DFT results

## tetragonal PbTiO3 (P4mm)
AMSET without the carriers' screening of phonons (r2SCAN's bands fitted to HSE06's, with spin-orbit coupling) results
relative contribution of polar optical phonons to hole scattering in the pure crystal at 900 K: 90 %
best-to-worst-axis S²σ ratio at 900 K from AMSET, at the hole concentration that maximises the best-axis S²σ: 2.4
maximum p-type power factor along the best axis at 900 K from AMSET: 7.5 μW/(cm K²)
electrical conductivity σ computed with AMSET for 10¹⁹ cm⁻³ hole doping at 900 K: 10 S/cm
hole drift mobility μ computed using AMSET at a carrier density of 10¹⁹ cm⁻³ and 900 K: 6 cm2/V·s

## Zn3TeSe2 (Cc)
AMSET without the carriers' screening of phonons (r2SCAN's bands fitted to HSE06's, with spin-orbit coupling) results
relative contribution of polar optical phonons to hole scattering in the pure crystal at 900 K: 94 %
best-to-worst-axis S²σ ratio at 900 K from AMSET, at the hole concentration that maximises the best-axis S²σ: 1.4
maximum p-type power factor along the best axis at 900 K from AMSET: 13.5 μW/(cm K²)
electrical conductivity σ computed with AMSET for 10¹⁹ cm⁻³ hole doping at 900 K: 14 S/cm
hole drift mobility μ computed using AMSET at a carrier density of 10¹⁹ cm⁻³ and 900 K: 9 cm2/V·s

## Mg(OH)F (magnesium hydroxide fluoride) (Pnma, No. 62)
AMSET without the carriers' screening of phonons (r2SCAN's bands fitted to HSE06's, with spin-orbit coupling) results
relative contribution of polar optical phonons to hole scattering in the pure crystal at 900 K: 97 %
best-to-worst-axis S²σ ratio at 900 K from AMSET, at the hole concentration that maximises the best-axis S²σ: 194.9
maximum p-type power factor along the best axis at 900 K from AMSET: 4.9 μW/(cm K²)
electrical conductivity σ computed with AMSET for 10¹⁹ cm⁻³ hole doping at 900 K: 1 S/cm
hole drift mobility μ computed using AMSET at a carrier density of 10¹⁹ cm⁻³ and 900 K: 0.0 cm2/V·s

## Rb4CdCl6 (R-3c, No. 167)
AMSET without the carriers' screening of phonons (r2SCAN's bands fitted to HSE06's, with spin-orbit coupling) results
relative contribution of polar optical phonons to hole scattering in the pure crystal at 900 K: 98 %
best-to-worst-axis S²σ ratio at 900 K from AMSET, at the hole concentration that maximises the best-axis S²σ: 1.0
maximum p-type power factor along the best axis at 900 K from AMSET: 0.2 μW/(cm K²)
electrical conductivity σ computed with AMSET for 10¹⁹ cm⁻³ hole doping at 900 K: 0.00 S/cm
hole drift mobility μ computed using AMSET at a carrier density of 10¹⁹ cm⁻³ and 900 K: 0.0 cm2/V·s

## CdZn2Te3 (Cc)
AMSET without the carriers' screening of phonons (r2SCAN's bands fitted to HSE06's, with spin-orbit coupling) results
relative contribution of polar optical phonons to hole scattering in the pure crystal at 900 K: 91 %
best-to-worst-axis S²σ ratio at 900 K from AMSET, at the hole concentration that maximises the best-axis S²σ: 1.1
maximum p-type power factor along the best axis at 900 K from AMSET: 16.4 μW/(cm K²)
electrical conductivity σ computed with AMSET for 10¹⁹ cm⁻³ hole doping at 900 K: 29 S/cm
hole drift mobility μ computed using AMSET at a carrier density of 10¹⁹ cm⁻³ and 900 K: 18 cm2/V·s

## Mg2CdZn2Te5 (I-4m2, No. 119)
AMSET without the carriers' screening of phonons (r2SCAN's bands fitted to HSE06's, with spin-orbit coupling) results
relative contribution of polar optical phonons to hole scattering in the pure crystal at 900 K: 93 %
best-to-worst-axis S²σ ratio at 900 K from AMSET, at the hole concentration that maximises the best-axis S²σ: 6.0
maximum p-type power factor along the best axis at 900 K from AMSET: 11.8 μW/(cm K²)
electrical conductivity σ computed with AMSET for 10¹⁹ cm⁻³ hole doping at 900 K: 11 S/cm
hole drift mobility μ computed using AMSET at a carrier density of 10¹⁹ cm⁻³ and 900 K: 7 cm2/V·s

## Ca3CdO4 (Pmmn)
AMSET without the carriers' screening of phonons (r2SCAN's bands fitted to HSE06's, with spin-orbit coupling) results
relative contribution of polar optical phonons to hole scattering in the pure crystal at 900 K: 97 %
best-to-worst-axis S²σ ratio at 900 K from AMSET, at the hole concentration that maximises the best-axis S²σ: 1000
maximum p-type power factor along the best axis at 900 K from AMSET: 18.1 μW/(cm K²)
electrical conductivity σ computed with AMSET for 10¹⁹ cm⁻³ hole doping at 900 K: 2 S/cm
hole drift mobility μ computed using AMSET at a carrier density of 10¹⁹ cm⁻³ and 900 K: 1 cm2/V·s

## Ba2YInTe5 (Cmc21)
AMSET without the carriers' screening of phonons (r2SCAN's bands fitted to HSE06's, with spin-orbit coupling) results
relative contribution of polar optical phonons to hole scattering in the pure crystal at 900 K: 98 %
best-to-worst-axis S²σ ratio at 900 K from AMSET, at the hole concentration that maximises the best-axis S²σ: 3.0
maximum p-type power factor along the best axis at 900 K from AMSET: 4.8 μW/(cm K²)
electrical conductivity σ computed with AMSET for 10¹⁹ cm⁻³ hole doping at 900 K: 6 S/cm
hole drift mobility μ computed using AMSET at a carrier density of 10¹⁹ cm⁻³ and 900 K: 4 cm2/V·s

## Mg2CdTeSe2 (Cmc21, No. 36)
AMSET without the carriers' screening of phonons (r2SCAN's bands fitted to HSE06's, with spin-orbit coupling) results
relative contribution of polar optical phonons to hole scattering in the pure crystal at 900 K: 94 %
best-to-worst-axis S²σ ratio at 900 K from AMSET, at the hole concentration that maximises the best-axis S²σ: 3.1
maximum p-type power factor along the best axis at 900 K from AMSET: 6.0 μW/(cm K²)
electrical conductivity σ computed with AMSET for 10¹⁹ cm⁻³ hole doping at 900 K: 2 S/cm
hole drift mobility μ computed using AMSET at a carrier density of 10¹⁹ cm⁻³ and 900 K: 1 cm2/V·s

## MgBeGe2As4 (I-4, No. 82)
AMSET without the carriers' screening of phonons (r2SCAN's bands fitted to HSE06's, with spin-orbit coupling) results
relative contribution of polar optical phonons to hole scattering in the pure crystal at 900 K: 84 %
best-to-worst-axis S²σ ratio at 900 K from AMSET, at the hole concentration that maximises the best-axis S²σ: 1.0
maximum p-type power factor along the best axis at 900 K from AMSET: 49.0 μW/(cm K²)
electrical conductivity σ computed with AMSET for 10¹⁹ cm⁻³ hole doping at 900 K: 75 S/cm
hole drift mobility μ computed using AMSET at a carrier density of 10¹⁹ cm⁻³ and 900 K: 47 cm2/V·s

## Mg2ZnTe3 (Cc)
AMSET without the carriers' screening of phonons (r2SCAN's bands fitted to HSE06's, with spin-orbit coupling) results
relative contribution of polar optical phonons to hole scattering in the pure crystal at 900 K: 91 %
best-to-worst-axis S²σ ratio at 900 K from AMSET, at the hole concentration that maximises the best-axis S²σ: 1.2
maximum p-type power factor along the best axis at 900 K from AMSET: 11.3 μW/(cm K²)
electrical conductivity σ computed with AMSET for 10¹⁹ cm⁻³ hole doping at 900 K: 13 S/cm
hole drift mobility μ computed using AMSET at a carrier density of 10¹⁹ cm⁻³ and 900 K: 8 cm2/V·s

## MgZnTeSe (R3m, No. 160)
AMSET without the carriers' screening of phonons (r2SCAN's bands fitted to HSE06's, with spin-orbit coupling) results
relative contribution of polar optical phonons to hole scattering in the pure crystal at 900 K: 93 %
best-to-worst-axis S²σ ratio at 900 K from AMSET, at the hole concentration that maximises the best-axis S²σ: 15.9
maximum p-type power factor along the best axis at 900 K from AMSET: 9.6 μW/(cm K²)
electrical conductivity σ computed with AMSET for 10¹⁹ cm⁻³ hole doping at 900 K: 21 S/cm
hole drift mobility μ computed using AMSET at a carrier density of 10¹⁹ cm⁻³ and 900 K: 13 cm2/V·s

## Sn2P2Se6 (tin hexaselenohypodiphosphate) (P21/c, No. 14)
AMSET without the carriers' screening of phonons (r2SCAN's bands fitted to HSE06's, with spin-orbit coupling) results
relative contribution of polar optical phonons to hole scattering in the pure crystal at 900 K: 95 %
best-to-worst-axis S²σ ratio at 900 K from AMSET, at the hole concentration that maximises the best-axis S²σ: 1.9
maximum p-type power factor along the best axis at 900 K from AMSET: 3.9 μW/(cm K²)
electrical conductivity σ computed with AMSET for 10¹⁹ cm⁻³ hole doping at 900 K: 3 S/cm
hole drift mobility μ computed using AMSET at a carrier density of 10¹⁹ cm⁻³ and 900 K: 2 cm2/V·s

## Cu2MgSiSe4 (Pmn21, No. 31)
AMSET without the carriers' screening of phonons (r2SCAN's bands fitted to HSE06's, with spin-orbit coupling) results
relative contribution of polar optical phonons to hole scattering in the pure crystal at 900 K: 96 %
best-to-worst-axis S²σ ratio at 900 K from AMSET, at the hole concentration that maximises the best-axis S²σ: 3.4
maximum p-type power factor along the best axis at 900 K from AMSET: 19.5 μW/(cm K²)
electrical conductivity σ computed with AMSET for 10¹⁹ cm⁻³ hole doping at 900 K: 10 S/cm
hole drift mobility μ computed using AMSET at a carrier density of 10¹⁹ cm⁻³ and 900 K: 6 cm2/V·s

## CuZn2GaTe4 (I-42m, No. 121)
AMSET without the carriers' screening of phonons (r2SCAN's bands fitted to HSE06's, with spin-orbit coupling) results
relative contribution of polar optical phonons to hole scattering in the pure crystal at 900 K: 90 %
best-to-worst-axis S²σ ratio at 900 K from AMSET, at the hole concentration that maximises the best-axis S²σ: 1.1
maximum p-type power factor along the best axis at 900 K from AMSET: 26.7 μW/(cm K²)
electrical conductivity σ computed with AMSET for 10¹⁹ cm⁻³ hole doping at 900 K: 54 S/cm
hole drift mobility μ computed using AMSET at a carrier density of 10¹⁹ cm⁻³ and 900 K: 34 cm2/V·s

## SrAgTeF (P4/nmm, No. 129)
AMSET without the carriers' screening of phonons (r2SCAN's bands fitted to HSE06's, with spin-orbit coupling) results
relative contribution of polar optical phonons to hole scattering in the pure crystal at 900 K: 98 %
best-to-worst-axis S²σ ratio at 900 K from AMSET, at the hole concentration that maximises the best-axis S²σ: 54.6
maximum p-type power factor along the best axis at 900 K from AMSET: 8.0 μW/(cm K²)
electrical conductivity σ computed with AMSET for 10¹⁹ cm⁻³ hole doping at 900 K: 6 S/cm
hole drift mobility μ computed using AMSET at a carrier density of 10¹⁹ cm⁻³ and 900 K: 4 cm2/V·s

## MgZn2P2 (P-3m1, No. 164)
AMSET without the carriers' screening of phonons (r2SCAN's bands fitted to HSE06's, with spin-orbit coupling) results
relative contribution of polar optical phonons to hole scattering in the pure crystal at 900 K: 96 %
best-to-worst-axis S²σ ratio at 900 K from AMSET, at the hole concentration that maximises the best-axis S²σ: 1.3
maximum p-type power factor along the best axis at 900 K from AMSET: 27.5 μW/(cm K²)
electrical conductivity σ computed with AMSET for 10¹⁹ cm⁻³ hole doping at 900 K: 17 S/cm
hole drift mobility μ computed using AMSET at a carrier density of 10¹⁹ cm⁻³ and 900 K: 11 cm2/V·s

## GeBr2F2 (C2/c, No. 15)
AMSET without the carriers' screening of phonons (r2SCAN's bands fitted to HSE06's, with spin-orbit coupling) results
relative contribution of polar optical phonons to hole scattering in the pure crystal at 900 K: 85 %
best-to-worst-axis S²σ ratio at 900 K from AMSET, at the hole concentration that maximises the best-axis S²σ: 7.1
maximum p-type power factor along the best axis at 900 K from AMSET: 2.6 μW/(cm K²)
electrical conductivity σ computed with AMSET for 10¹⁹ cm⁻³ hole doping at 900 K: 0.00 S/cm
hole drift mobility μ computed using AMSET at a carrier density of 10¹⁹ cm⁻³ and 900 K: 0.0 cm2/V·s

## LiCuIn2Se4 (I-4, No. 82)
AMSET without the carriers' screening of phonons (r2SCAN's bands fitted to HSE06's, with spin-orbit coupling) results
relative contribution of polar optical phonons to hole scattering in the pure crystal at 900 K: 96 %
best-to-worst-axis S²σ ratio at 900 K from AMSET, at the hole concentration that maximises the best-axis S²σ: 1.2
maximum p-type power factor along the best axis at 900 K from AMSET: 16.6 μW/(cm K²)
electrical conductivity σ computed with AMSET for 10¹⁹ cm⁻³ hole doping at 900 K: 11 S/cm
hole drift mobility μ computed using AMSET at a carrier density of 10¹⁹ cm⁻³ and 900 K: 7 cm2/V·s

## CdZnGe2P4 (I-4, No. 82)
AMSET without the carriers' screening of phonons (r2SCAN's bands fitted to HSE06's, with spin-orbit coupling) results
relative contribution of polar optical phonons to hole scattering in the pure crystal at 900 K: 86 %
best-to-worst-axis S²σ ratio at 900 K from AMSET, at the hole concentration that maximises the best-axis S²σ: 1.0
maximum p-type power factor along the best axis at 900 K from AMSET: 59.0 μW/(cm K²)
electrical conductivity σ computed with AMSET for 10¹⁹ cm⁻³ hole doping at 900 K: 57 S/cm
hole drift mobility μ computed using AMSET at a carrier density of 10¹⁹ cm⁻³ and 900 K: 36 cm2/V·s

## Ba3BiBO3 (P63/mmc, No. 194)
AMSET without the carriers' screening of phonons (r2SCAN's bands fitted to HSE06's, with spin-orbit coupling) results
relative contribution of polar optical phonons to hole scattering in the pure crystal at 900 K: 96 %
best-to-worst-axis S²σ ratio at 900 K from AMSET, at the hole concentration that maximises the best-axis S²σ: 9.8
maximum p-type power factor along the best axis at 900 K from AMSET: 8.3 μW/(cm K²)
electrical conductivity σ computed with AMSET for 10¹⁹ cm⁻³ hole doping at 900 K: 2 S/cm
hole drift mobility μ computed using AMSET at a carrier density of 10¹⁹ cm⁻³ and 900 K: 1 cm2/V·s

## Ba4ZrO6 (R-3c, No. 167)
AMSET without the carriers' screening of phonons (r2SCAN's bands fitted to HSE06's, with spin-orbit coupling) results
relative contribution of polar optical phonons to hole scattering in the pure crystal at 900 K: 99 %
best-to-worst-axis S²σ ratio at 900 K from AMSET, at the hole concentration that maximises the best-axis S²σ: 3.1
maximum p-type power factor along the best axis at 900 K from AMSET: 1.6 μW/(cm K²)
electrical conductivity σ computed with AMSET for 10¹⁹ cm⁻³ hole doping at 900 K: 0.00 S/cm
hole drift mobility μ computed using AMSET at a carrier density of 10¹⁹ cm⁻³ and 900 K: 0.0 cm2/V·s

## Zn3In2Se6 (R3, No. 146)
AMSET without the carriers' screening of phonons (r2SCAN's bands fitted to HSE06's, with spin-orbit coupling) results
relative contribution of polar optical phonons to hole scattering in the pure crystal at 900 K: 94 %
best-to-worst-axis S²σ ratio at 900 K from AMSET, at the hole concentration that maximises the best-axis S²σ: 1.7
maximum p-type power factor along the best axis at 900 K from AMSET: 8.4 μW/(cm K²)
electrical conductivity σ computed with AMSET for 10¹⁹ cm⁻³ hole doping at 900 K: 6 S/cm
hole drift mobility μ computed using AMSET at a carrier density of 10¹⁹ cm⁻³ and 900 K: 4 cm2/V·s

## Ca3Sn2O7 (Cmc21, No. 36)
AMSET without the carriers' screening of phonons (r2SCAN's bands fitted to HSE06's, with spin-orbit coupling) results
relative contribution of polar optical phonons to hole scattering in the pure crystal at 900 K: 95 %
best-to-worst-axis S²σ ratio at 900 K from AMSET, at the hole concentration that maximises the best-axis S²σ: 2.2
maximum p-type power factor along the best axis at 900 K from AMSET: 0.9 μW/(cm K²)
electrical conductivity σ computed with AMSET for 10¹⁹ cm⁻³ hole doping at 900 K: 0.00 S/cm
hole drift mobility μ computed using AMSET at a carrier density of 10¹⁹ cm⁻³ and 900 K: 0.0 cm2/V·s

## chalcopyrite magnesium germanium diphosphide
AMSET without the carriers' screening of phonons (r2SCAN's bands fitted to HSE06's, with spin-orbit coupling) results
relative contribution of polar optical phonons to hole scattering in the pure crystal at 900 K: 88 %
best-to-worst-axis S²σ ratio at 900 K from AMSET, at the hole concentration that maximises the best-axis S²σ: 1.1
maximum p-type power factor along the best axis at 900 K from AMSET: 25.6 μW/(cm K²)
electrical conductivity σ computed with AMSET for 10¹⁹ cm⁻³ hole doping at 900 K: 28 S/cm
hole drift mobility μ computed using AMSET at a carrier density of 10¹⁹ cm⁻³ and 900 K: 17 cm2/V·s

## chalcopyrite BeSnP2
AMSET without the carriers' screening of phonons (r2SCAN's bands fitted to HSE06's, with spin-orbit coupling) results
relative contribution of polar optical phonons to hole scattering in the pure crystal at 900 K: 88 %
best-to-worst-axis S²σ ratio at 900 K from AMSET, at the hole concentration that maximises the best-axis S²σ: 1.0
maximum p-type power factor along the best axis at 900 K from AMSET: 62.7 μW/(cm K²)
electrical conductivity σ computed with AMSET for 10¹⁹ cm⁻³ hole doping at 900 K: 68 S/cm
hole drift mobility μ computed using AMSET at a carrier density of 10¹⁹ cm⁻³ and 900 K: 42 cm2/V·s

## Zn5Se4S (R3m, No. 160)
AMSET without the carriers' screening of phonons (r2SCAN's bands fitted to HSE06's, with spin-orbit coupling) results
relative contribution of polar optical phonons to hole scattering in the pure crystal at 900 K: 96 %
best-to-worst-axis S²σ ratio at 900 K from AMSET, at the hole concentration that maximises the best-axis S²σ: 3.4
maximum p-type power factor along the best axis at 900 K from AMSET: 12.0 μW/(cm K²)
electrical conductivity σ computed with AMSET for 10¹⁹ cm⁻³ hole doping at 900 K: 9 S/cm
hole drift mobility μ computed using AMSET at a carrier density of 10¹⁹ cm⁻³ and 900 K: 6 cm2/V·s

## Bi2O2Se (I4/mmm)
AMSET without the carriers' screening of phonons (r2SCAN's bands fitted to HSE06's, with spin-orbit coupling) results
relative contribution of polar optical phonons to hole scattering in the pure crystal at 900 K: 88 %
best-to-worst-axis S²σ ratio at 900 K from AMSET, at the hole concentration that maximises the best-axis S²σ: 10.8
maximum p-type power factor along the best axis at 900 K from AMSET: 27.2 μW/(cm K²)
electrical conductivity σ computed with AMSET for 10¹⁹ cm⁻³ hole doping at 900 K: 5 S/cm
hole drift mobility μ computed using AMSET at a carrier density of 10¹⁹ cm⁻³ and 900 K: 3 cm2/V·s

## Mg2ZnAs2 (P3m1, No. 156)
AMSET without the carriers' screening of phonons (r2SCAN's bands fitted to HSE06's, with spin-orbit coupling) results
relative contribution of polar optical phonons to hole scattering in the pure crystal at 900 K: 93 %
best-to-worst-axis S²σ ratio at 900 K from AMSET, at the hole concentration that maximises the best-axis S²σ: 1.3
maximum p-type power factor along the best axis at 900 K from AMSET: 17.4 μW/(cm K²)
electrical conductivity σ computed with AMSET for 10¹⁹ cm⁻³ hole doping at 900 K: 15 S/cm
hole drift mobility μ computed using AMSET at a carrier density of 10¹⁹ cm⁻³ and 900 K: 9 cm2/V·s

## chalcopyrite CdSnP2 (I-42d)
AMSET without the carriers' screening of phonons (r2SCAN's bands fitted to HSE06's, with spin-orbit coupling) results
relative contribution of polar optical phonons to hole scattering in the pure crystal at 900 K: 87 %
best-to-worst-axis S²σ ratio at 900 K from AMSET, at the hole concentration that maximises the best-axis S²σ: 1.0
maximum p-type power factor along the best axis at 900 K from AMSET: 53.1 μW/(cm K²)
electrical conductivity σ computed with AMSET for 10¹⁹ cm⁻³ hole doping at 900 K: 51 S/cm
hole drift mobility μ computed using AMSET at a carrier density of 10¹⁹ cm⁻³ and 900 K: 32 cm2/V·s

## Mg2AsN3 (Cmc21, No. 36)
AMSET without the carriers' screening of phonons (r2SCAN's bands fitted to HSE06's, with spin-orbit coupling) results
relative contribution of polar optical phonons to hole scattering in the pure crystal at 900 K: 78 %
best-to-worst-axis S²σ ratio at 900 K from AMSET, at the hole concentration that maximises the best-axis S²σ: 2.7
maximum p-type power factor along the best axis at 900 K from AMSET: 12.8 μW/(cm K²)
electrical conductivity σ computed with AMSET for 10¹⁹ cm⁻³ hole doping at 900 K: 3 S/cm
hole drift mobility μ computed using AMSET at a carrier density of 10¹⁹ cm⁻³ and 900 K: 2 cm2/V·s

## GaAl4Sb5 (Imm2)
AMSET without the carriers' screening of phonons (r2SCAN's bands fitted to HSE06's, with spin-orbit coupling) results
relative contribution of polar optical phonons to hole scattering in the pure crystal at 900 K: 83 %
best-to-worst-axis S²σ ratio at 900 K from AMSET, at the hole concentration that maximises the best-axis S²σ: 1.3
maximum p-type power factor along the best axis at 900 K from AMSET: 46.7 μW/(cm K²)
electrical conductivity σ computed with AMSET for 10¹⁹ cm⁻³ hole doping at 900 K: 134 S/cm
hole drift mobility μ computed using AMSET at a carrier density of 10¹⁹ cm⁻³ and 900 K: 83 cm2/V·s